Calculations on the reaction BH2OC(CF3)(CHC(CF3)(O))* → hfac* + BH2* on Ru(0001) (hfac: hexafluoroacetylacetonate) with harmonic transition-state theory on rev-vdW-DF2 (remark: this method missed its lab check on barriers) yield a lg(k_fwd/s⁻¹) at 200 °C of 5.7, a lg(k_fwd/s⁻¹) at 300 °C of 7.0, a lg(k_fwd/s⁻¹) at 400 °C of 7.9, a log10 k_b (s⁻¹ per site, unit coverages) at 300 °C of 9.1 and a log10 of the fraction of gas-phase collisions with the surface that lead to reaction at 300 °C of 0.0.
With harmonic transition-state theory on r2SCAN+rVV10//rev-vdW-DF2, we obtain for the reaction MoO2Cl2* → MoO2Cl* + Cl* on Mo(321) precovered with 10.8 O per nm² (1.11 nm² cell) (remark: the same calculation in rev-vdW-DF2 missed its lab check on clean surfaces' barriers; the layer rearranges into a higher form than its reference, and a lower one may exist; an adsorbed state may be short-lived; may be too fast, as any rise to the separated fragments isn't counted; further bonds break past the saddle) a lg(k_fwd/s⁻¹) at 200 °C of 10.8, a lg(k_fwd/s⁻¹) at 300 °C of 11.1 and a lg(k_fwd/s⁻¹) at 400 °C of 11.4.